Computed values

Q: What does rev-vdW-DF2 give for the reaction Ni(Me-amd)* → Ni(CH3NC(CH3)NCH2)* + H* on Ni/Si-terminated NiSi(010) (axes b < a < c) (Me-amd: N,N'-dimethylacetamidinate)?
A: The C-H distance in the transition state (breaking bond) is 1.67 Å, the magnitude of the transition state's imaginary frequency (rigid slab) is 708 cm-1, the net Bader charge on the adsorbate in the transition state is -1.11 e and the zero-point correction to the forward barrier is -0.17 eV.

Q: What does rev-vdW-DF2 give for the reaction Rh(hfac)(CO)2* + O* → Rh(CF3C(O)CC(CF3)O)(CO)2* + OH* on Rh(100) (hfac: hexafluoroacetylacetonate) (remark: the barrier may be too low, as DFT didn't follow the whole path)?
A: The C-H distance in the transition state (breaking bond) is 1.61 Å, the H-O distance in the transition state (forming bond) is 1.10 Å, the magnitude of the transition state's imaginary frequency (rigid slab) is 348 cm-1, the net Bader charge on the adsorbate in the transition state is -1.76 e and the zero-point correction to the forward barrier is -0.13 eV.

Task: estimate the rev-vdW-DF2 result for the reaction HCOOH* → COOH* + H* on Mo(321) precovered with 1.2 C6H6 per nm² (1.67 nm² cell).
Answer: C-H distance in the transition state (breaking bond) 1.42 Å, magnitude of the transition state's imaginary frequency (rigid slab) 524 cm-1, net Bader charge on the adsorbate in the transition state -0.96 e and zero-point correction to the forward barrier -0.13 eV

Q: What does rev-vdW-DF2 give for the reaction Ir(EtCp)(chd)* → Ir(cyclo[CH2CHCHCHCHCH])(EtCp)* + H* on Ir(211) precovered with 7.7 CO per nm² (1.82 nm² cell, chd: 1,3-cyclohexadiene)?
A: The C-H distance in the transition state (breaking bond) is 1.50 Å, the magnitude of the transition state's imaginary frequency (rigid slab) is 830 cm-1, the net Bader charge on the adsorbate in the transition state is 0.28 e and the zero-point correction to the forward barrier is -0.10 eV.